First-principles data

formula; symmetry; case; functional; result
N3Sc2Y; C2/m, monoclinic; -; PET-MAD-S 1.6 (machine-learned potential); lowest zone-center optical phonon frequency (negative if imaginary) 146.0 1/cm
ordered Cd0.5Zn0.5S; P-4m2, tetragonal; ε_[100] = -1.5%, uniaxial; PBE; "energy relative to the unstrained structure 1.191 meV per atom; applied uniaxial stress (σ > 0 for tension) -1.014 GPa"